DFT results

compound  symmetry  system  theory  remark  ionization energy [eV]
Hf2TiS2Se4  C2/m  sheet, 2 layers  rVV10  -  5.67
(110)-oriented SrFeO2Cl surface  C2/m, #12  10.8 Å thin film  r2SCAN+rVV10  not the ground state  4.52
(110)-oriented V2Cr2GaSe8 surface  Imm2, #44  15.1 Å thin film  HSEsol  doubtful: this k-mesh is coarse for a metal  6.11
(100)-oriented ordered Ga0.2Al0.8As0.8Sb0.2 surface  I-4m2, #119  8.2 Å thin film  r²SCAN  -  5.19
(100)-oriented HgTl4S2 surface  P-1, #2  15.5 Å thin film  PBEsol  -  4.47
(11-20)-oriented LiNbO3-type MgSnO3 surface  -  10.5 Å thin film  LDA  -  6.85
(010)-oriented ordered GeS0.5Se0.25Te0.25 surface  P21/m, #11  7.8 Å thin film  WC  -  4.72
(11-20)-oriented ordered In0.6Al0.4P0.6Sb0.4 surface  R3m, #160  6.3 Å thin film  AM05  -  4.87